Calculated properties

Formula, Symmetry, System, Theory, Remark, Result
MnPtTe2, "P-3m1, #164", "(10-10) surface plane, 3.7 Å thick layer", GGA-PBE, doubtful, DOS within ~0.2 eV of E_F 0.309 states/eV per atom; degree of spin polarisation around E_F -21.04 %
AgPd2AuSn2, P-3m1, "(10-10) surface, 12.1 Å film", LDA, "doubtful: the cells may differ in a second way, such as a distortion that only some of them made, so their differences needn't come from the stated change", DOS within ~0.2 eV of E_F 0.393 states/eV per atom